Computed values

Compound	Case	Functional	Remark	Theoretical doping-induced band gap change between the host-like band edges [eV]
SiGe (F-43m) with Sb replacing 1.56% of the Ge atoms (3.7×10²⁰ cm⁻³)	neutral dopants arranged periodically in an ordered alloy, fixed undoped r2SCAN cell, without spin-orbit interaction	TASK on r2SCAN geometries	the same calculation in HSE06 missed its lab check	-0.021